Computed values

crystal, symmetry, case, functional, remark, result
Sn3Ge2Si (1 0 0) surface, I-4m2, "8.6 Å film, hydrogen-capped", HSE06, doubtful: it includes the strain energy of another functional's geometry, surface energy referenced to the bulk and molecular H2 0.347 J m⁻²
LaRh2P2, Fmmm, "arsenic dopant on a phosphorus site (4-fold site), 1 in 12", PBEsol, -, substitution energy 0.74 eV
La2Zr2O7, Fd-3m, "Eu substituting for La, 1 in 8", HSE06, -, substitution energy 1.65 eV
FeCo2Ni (11-20) surface, R3m, 4.9 Å film, HSE06, "doubtful: the run may have ended in a false, metastable or unconverged electronic or spin state", magnetic moment 2.00 μB/atom